How well do first-principles methods describe KMnP3O9 (P-6c2)?

Lattice constant c. Calculations give 10.14 Å with PBE+U. Experiment gives 9.958 Å (benitoite type).

Lattice constant a. Calculations give 6.805 Å with PBE+U. In the lab it is 6.686 Å (benitoite type).